First-principles data

With rev-vdW-DF2//r²SCAN+rVV10, we obtain for the etch step (*Si)2(*SiF)SiF + HF(g) → (*Si)(*SiF)SiF2 + *SiH (HF breaking the Si-Si back bond; biaxially strained by -2%) on F-terminated Si(100)-(2×1) (one F per dimer atom) (in-plane cell area of 1.14 nm²) (remark: not checked against measurements) an adsorption energy of the pre-reaction complex (negative if exothermic) of -0.34 eV and an energy of reaction (infinitely separated reactants to product) of -0.60 eV.

Calculations on the titanium–iridium neutral-atom pair in isolation (lowest state found, referenced to the free atoms) with scalar-relativistic r²SCAN (remark: not checked against measurements; r2SCAN's free Ti atom has a configuration that isn't the lowest in CCSD(T); lacks spin-orbit coupling, which matters here) yield a pair interaction energy at an interatomic distance of 1 Å of 131.9 eV, a pair interaction energy at an interatomic distance of 1.1 Å of 77.29 eV, a pair interaction energy at an interatomic distance of 1.2 Å of 43.96 eV, a pair interaction energy at an interatomic distance of 1.3 Å of 23.49 eV, a pair interaction energy at an interatomic distance of 1.4 Å of 10.89 eV and a pair interaction energy at an interatomic distance of 1.5 Å of 3.366 eV.

Calculations on the reaction O-H* + Hf(NMe2)4 → O-Hf(NMe2)3* + HNMe2 (Hf(NMe2)4 = tetrakis(dimethylamido)hafnium) at a full inhibitor layer of aniline (bound by aniline + OH* → C6H6N* + H2O; 4.2 per nm²) on Cu₂O(100) with 5.6 bridging OH per 100 Å² (model for the native oxide on copper) (A = 1.43 nm², P = 10 Pa) with transition-state theory on rev-vdW-DF2//r²SCAN+rVV10 (remark: not checked against measurements; from a constrained structure, not a true saddle; with estimated vibrations) yield a log10 of the first-order rate constant for reaction of the adsorbed species, in s⁻¹, at 250 °C of -35.8.

With HSE06, we obtain for Pb on Al's site in α-Al2O3 (R-3c) a distance between Pb and its nearest neighbor O in the +1 charge state of 2.01 Å, a magnitude of the Pb displacement from its lattice site for defect charge +1 of 0.16 Å, a distance between Pb and its nearest neighbor O in the 0 charge state of 2.09 Å, a magnitude of the Pb displacement from its lattice site for defect charge 0 of 0.34 Å, a distance between Pb and its nearest neighbor O in the -1 charge state of 2.17 Å and a magnitude of the Pb displacement from its lattice site for defect charge -1 of 0.47 Å.

Calculations on one Au adatom on free-standing monolayer h-BN with a tetravacancy (one N and its three neighbours removed) with O substituted at all 6 rim sites (adsorption site, 68-atom periodic sheet) with HSE06+rVV10 on r²SCAN+rVV10 geometries yield a HOMO level, with the atom-side vacuum level as zero of -4.95 eV and a bottom empty electronic level, measured from the vacuum level on the side where the atom sits of -3.19 eV.

With ωB97M-V//PBE0-D3(BJ), we obtain for the gas-phase reaction Ba(OtBu)2 → Ba(OtBu) + OtBu (remark: not checked against measurements) a bond dissociation enthalpy at 298 K of 399.1 kJ/mol, a G(products) − G(reactants) at 298 K and 1 bar of 355 kJ/mol, a G(products) − G(reactants) at 500 K and 1 bar of 322 kJ/mol and a G(products) − G(reactants) at 700 K and 1 bar of 288 kJ/mol.

Calculations on the reaction Si-CH3 + H2O → Si-OH + CH4 of one molecule with one Si-CH3 bond in hydrogenated a-SiC containing 42 atom % H (Si₄₀C₄₄H₆₀ supercell) (one 1.85 Å bond, chosen for its low-lying saddle point, between the attacked Si (bonded to 4 C) and the leaving C (bonded to 3 H and 1 Si, at 105°, 111° and 116° to the bond)) with r²SCAN+rVV10 (remark: the glass is a bond-switching model) yield a ZPVE contribution to the reactant-complex energy (w.r.t. the infinitely separated molecule and glass) of 0.07 eV, a zero-point vibrational energy (ZPVE) correction to the saddle-point energy relative to the free molecule and the gas-free glass of -0.05 eV and a ZPE-corrected minus uncorrected reaction energy (relative to the free gas and the empty glass, by-product released to the gas phase) of 0.00 eV.

With r2SCAN, we obtain for diffusion of the Ni self-interstitial in bulk NiSi2 (remark: this method missed its lab check; a path might leave an antisite behind) a migration activation energy of 1.69 eV.

Calculations on P replacing Al in In₃AlAs₄ (P4̄3m) (ordered alloy) with DD-RSH-CAM yield a distance between P and its nearest neighbor As in the +2 charge state of 2.36 Å, a magnitude of the P displacement from its lattice site for defect charge +2 of 0.01 Å, a distance between P and its nearest neighbor As in the 0 charge state of 2.36 Å and a magnitude of the P displacement from its lattice site for defect charge 0 of 1.39 Å.

With rev-vdW-DF2, we obtain for Ti/2H-MoS₂ (adatom on a free-standing monolayer, εxx = εyy = +4%) a thermodynamically stable charge state with the Fermi level at mid-gap of 0.00 e.

With HSE06 (partly with r²SCAN force constants) + T-matrix and Boltzmann transport, we obtain for Ir replacing C in 4H-carborundum (4H, C(k) site, q = +1, defect concentration 1×10²⁰ cm⁻³, free-carrier scattering neglected, directionally averaged) (remark: the same calculation in r2SCAN missed its lab check on dopants that give free carriers; the defect's scattering is probably a little low; from a small supercell, whose images affect the defect strongly) a reduction in lattice thermal conductivity at 300 K of 71 % and an increase in inverse thermal conductivity at 300 K of 5.1 m K/kW.

With harmonic transition-state theory on optB88-vdW//rev-vdW-DF2, we obtain for the reaction of adsorbed cyclo[CCH₂CH₂CH(O)CHCH₂CH₂CH] with adsorbed O to adsorbed cyclo[CCH(O)CH₂CH₂CCHCH₂CH₂] and OH on Rh(211) (remark: the same calculation in rev-vdW-DF2 missed its lab check on barriers) a log10 of the forward reaction rate per site in s⁻¹ at unit coverages and 200 °C of -3.1, a log10 of the forward reaction rate per site in s⁻¹ at unit coverages and 300 °C of -0.2, a log10 of the forward reaction rate per site in s⁻¹ at unit coverages and 400 °C of 1.8 and a log10 kb (s⁻¹ per site, unit coverages) at 300 °C of -3.0.